DFT results

An N atom (in C3H12HfN3; bonded to 2 C and Hf) of the adsorbed product of the step N-Hf(NH2)(NEtMe)2* + NH3 → N-Hf(NH2)2(NEtMe)* + HNEtMe (earlier: Hf(NEtMe)4 binds at N-H and loses NEtMe as HNEtMe, then NH3 replaces the grafted group's NEtMe with NH2, releasing HNEtMe) on (0001)-oriented β-Si3N4 with surface concentrations of 6.0 × 10¹⁴ NH2/cm² and 6.0 × 10¹⁴ NH/cm² (at a coverage of 0.67/nm²) was studied in r²SCAN ΔSCF on r²SCAN+rVV10 geometries (remark: its lab check passed, but had no case like this; the product may have lower forms), where its N 1s BE (vs. E_vac of the adsorbate-free surface, one-point calibration to experiment) equals 401.43 eV, its N 1s core-level shift with respect to the substrate line equals 1.01 eV, its initial-state term of ΔE_B(N 1s) relative to the substrate line equals 0.68 eV and its core-hole screening contribution to the N 1s BE shift relative to the substrate signal equals 0.33 eV.
Within r²SCAN ΔSCF on r²SCAN+rVV10 geometries, an N atom (in a molecule with no bond to the surface; bonded to 2 C and Hf; accepting an H bond from O; one of 3 alike) of intact adsorbed HfCp(NMe2)3 on α-cristobalite SiO2 (101) with silanol number α_OH = 4.9 nm⁻² (single silanols) (at a coverage of 0.61/nm²) (remark: its lab check passed, but had no case like this) is found to have a N 1s BE (vs. E_vac of the adsorbate-free surface, one-point calibration to experiment) of 403.62 eV.
An N atom (bonded to 2 C and Hf, and to Zr of the surface; one of 2 alike) of intact adsorbed Hf(NEtMe)4 on ZrO2(-111) (monoclinic, clean surface) (at a coverage of 0.75/nm²) was studied in PBEsol ΔSCF on r²SCAN+rVV10 geometries (remark: its lab check passed, but had no case like this), where its N 1s BE (vs. E_vac of the adsorbate-free surface, one-point calibration to experiment) equals 402.70 eV.
An N atom (bonded to 3 C; one of 2 alike) of intact adsorbed 1,3-dimethylimidazol-2-ylidene on clean Cu(111) (at a coverage of 1.14/nm²) was studied in RPBE ΔSCF on r²SCAN+rVV10 geometries (remark: its lab check passed, but had no case like this; the hole is probably overscreened in this small cell), where its N 1s core-electron binding energy (CEBE) from E_F on a scale anchored to one measured line equals 400.94 eV.
An N atom (in C8H25N4Sn; bonded to 2 C and Sn, and to Hf of the surface; one of 2 alike) of reacted Sn(NMe2)4 (turned into C8H25N4Sn (with H from the slab, on Hf and O)) on hydroxylated monoclinic HfO2(-111) surface (2.3 terminal OH/nm², 2.3 bridging OH/nm²) (at a coverage of 0.76/nm²) was studied in HSE06 ΔSCF on r²SCAN+rVV10 geometries (remark: its lab check passed, but had no case like this; other products may be lower), where its N 1s BE (vs. E_vac of the adsorbate-free surface, one-point calibration to experiment) equals 403.46 eV.
A surface N atom (bonded to 2 H and Si; level with the surface's top heavy atom; one of 2 alike) of amorphous Si2N2O with 1.7 NH2, 3.4 OH and 3.4 NH per nm² was studied in PBEsol ΔSCF on r²SCAN+rVV10 geometries (remark: its lab check passed, but had no case like this; one small patch, and a learned potential made the glass; the surface is metastable, as it has a lower form), where its vacuum-referenced N 1s core-level binding energy calibrated against one experimental peak equals 403.88 eV and its N 1s core-level shift with respect to the substrate line equals 1.59 eV.
Within HSE06 ΔSCF on r²SCAN+rVV10 geometries, an N atom (bonded to 3 Si, and to Mg of the surface) of intact adsorbed trisilylamine on bare MgO(100) (coverage 0.71 per nm²) (remark: its lab check passed, but had no case like this; at best metastable, as a reacted form is lower) is found to have a N 1s BE (vs. E_vac of the adsorbate-free surface, one-point calibration to experiment) of 402.32 eV.
Within PBEsol ΔSCF on r²SCAN+rVV10 geometries, an N atom (bonded to 2 C and Si) of intact adsorbed SiH(NMe2)3 on bare NiAl(110) surface (at a coverage of 1.08/nm²) (remark: its lab check passed, but had no case like this; at best metastable, as a reacted form is lower; the hole is probably overscreened in this small cell; a charge-transfer final state, so the main line may lie higher) is found to have a N 1s core-electron binding energy (CEBE) from E_F on a scale anchored to one measured line of 400.18 eV.